Computed values

Q: What does HSEsol give for hcp Hf (P63/mmc) (+1% biaxial strain in the (10-10) plane)?
A: The lowest zone-center optical phonon frequency (negative if imaginary) is 49.51 cm-1.

Q: What does hybrid DFT (HSE06) give for NiAs-type SnPt (P6$_{3}$/mmc) (+1.6% (11$\bar{2}$0) biaxial strain)?
A: The lowest zone-center optical phonon frequency (negative if imaginary) is 75.30 cm-1.

Task: estimate the SevenNet-l3i5 (machine-learned potential) result for In$_{2}$Cu (Fm$\bar{3}$m).
Answer: lowest zone-center optical phonon frequency (negative if imaginary) 90.95 cm-1

Task: estimate the PET-OMAD-S (machine-learned potential) result for MoHf$_{2}$SiC$_{4}$ (P3m1) (+2.25% [1$\bar{1}$00] uniaxial strain, lateral dimensions fixed).
Answer: lowest zone-center optical phonon frequency (negative if imaginary) 50.36 cm-1

Task: estimate the MACE-MPA-0 (machine-learned potential) result for Al$_{2}$W (Cmcm).
Answer: lowest zone-center optical phonon frequency (negative if imaginary) 105.1 cm-1

Task: estimate the DFT-PBEsol result for ringwoodite (Mg$_{2}$SiO$_{4}$) (-1.2% (001) biaxial strain).
Answer: lowest zone-center optical phonon frequency (negative if imaginary) 197.8 cm-1, ⟨ε$_{∞}$⟩ 3.103, orientationally averaged refractive index in the long-wavelength limit 1.761 and refractive index difference n$_{e}$ − n$_{o}$ 0.009
Experiment gives unstrained Mg2SiO4 (forsterite, Pnma) a size of the birefringence of 0.035 (at 589 nm, gamma minus alpha). Experiment gives unstrained Mg2SiO4 (olivine) a refractive index of 1.651 (at 589 nm, mean index).

Task: estimate the hybrid DFT (HSE06) result for ZnHg$_{2}$CdTe$_{4}$ (P$\bar{4}$m2) (-1% (110) biaxial strain).
Answer: lowest zone-center optical phonon frequency (negative if imaginary) 25.10 cm-1

Q: What does DFT-PBEsol give for PdPt$_{3}$ (I4/mmm) (+3% biaxial strain in (001), no Poisson relaxation)?
A: The lowest zone-center optical phonon frequency (negative if imaginary) is 99.12 cm-1.

Q: What does DFT-PBEsol give for SnAu (P$\bar{6}$m2) (in the unit cell of AuAl)?
A: The lowest zone-center optical phonon frequency (negative if imaginary) is 158.4 cm-1.

Task: estimate the DFT-PBEsol result for TaGa$_{2}$AsO$_{8}$ (Cmmm) (-1.2% (010) biaxial strain).
Answer: lowest zone-center optical phonon frequency (negative if imaginary) -87.28 cm-1, ⟨ε$_{∞}$⟩ 4.974 and orientationally averaged refractive index in the long-wavelength limit 2.230

Q: What does vdW-DF3-opt2 give for TlF (P4/nmm) (at 2 gigapascals)?
A: The lowest zone-center optical phonon frequency (negative if imaginary) is 41.08 cm-1.

Q: What does r²SCAN+D3(BJ) give for Zr$_{2}$TiSe$_{3}$S$_{3}$ (P1)?
A: The lowest zone-center optical phonon frequency (negative if imaginary) is 63.85 cm-1.